Calculated properties

- a-Al2O3 with a surface OH coverage of 7.2 per nm², dicarbonyl(cyclopentadienyl)(ethyl)ruthenium adsorbed, slab cell with a surface area of 1.11 nm²: optB88-vdW//r2SCAN+rVV10 (remark: not checked against measurements; includes a surface proton's move; one patch of a glass that a learned potential made; the slab has a lower form) molecular adsorption energy (negative if bound) -1.05 eV
- a-SiO2 with a surface OH coverage of 4.1 per nm², bis(ethylcyclopentadienyl)ruthenium adsorbed on a full inhibitor layer of trimethoxy(propyl)silane (bound by Si(nPr)(OMe)3 + H* → SiC5H13O2* + CH4O; 2.8 per nm²), less one molecule per cell,, slab cell with a surface area of 1.45 nm²: rev-vdW-DF2//r2SCAN+rVV10 (remark: not checked against measurements; one patch of a glass that a learned potential made; the slab has a lower form) molecular adsorption energy (negative if bound) -0.75 eV
- a-Si3N4 slab terminated by NH2 (4.3 nm⁻²) and NH (4.3 nm⁻²), (ethylcyclopentadienyl)(pyrrolyl)ruthenium adsorbed on a full inhibitor layer of acetylacetone (enol) (bound by Hacac + NH2* → C5H7O2* + NH3; 3.4 per nm²), less one molecule per cell,, slab cell with a surface area of 1.16 nm²: rev-vdW-DF2//r2SCAN+rVV10 (remark: not checked against measurements; one patch of a glass that a learned potential made; the slab has a lower form) molecular adsorption energy (negative if bound) -0.72 eV
- bare Mo(110) slab, Mo(C6H6)2 adsorbed on a full inhibitor layer of acetylacetone (enol) (bound by Hacac → C5H7O2* + ½ H2; 3.3 per nm²), slab cell with a surface area of 1.54 nm²: rev-vdW-DF2//r2SCAN+rVV10 (remark: not checked against measurements; a structure isn't fully relaxed) molecular adsorption energy (negative if bound) -0.47 eV
- bare W(110), HfI4 adsorbed on a full inhibitor layer of butanal (bound by butanal → C4H7O* + ½ H2; 4.0 per nm²), 1.48 nm² cell: optB88-vdW//r2SCAN+rVV10 (remark: not checked against measurements) molecular adsorption energy (negative if bound) -0.52 eV
- bare (100) face of TiN, MoO2Cl2 adsorbed on a full inhibitor layer of 1-hexyne (bound by BuCCH → C6H9* + ½ H2; 5.6 per nm²), less one molecule per cell,, slab cell with a surface area of 1.78 nm²: rev-vdW-DF2//r2SCAN+rVV10 (remark: not checked against measurements; it binds more strongly between the inhibitors) molecular adsorption energy (negative if bound) -0.55 eV
- bare Ru(0001) slab, H2 adsorbed on a full inhibitor layer of HCOOH (bound by HCOOH → CHO2* + ½ H2; 7.6 per nm²), slab cell with a surface area of 1.57 nm²: rev-vdW-DF2//r2SCAN+rVV10 (remark: r2SCAN+rVV10 missed its lab check on layers' densities and losses) molecular adsorption energy (negative if bound) -0.26 eV
- a-HfO2 with a surface OH coverage of 6.7 per nm², ethanethiol adsorbed, slab cell with a surface area of 1.19 nm²: optB88-vdW//r2SCAN+rVV10 (remark: not checked against measurements; one patch of a glass that a learned potential made) molecular adsorption energy (negative if bound) -0.98 eV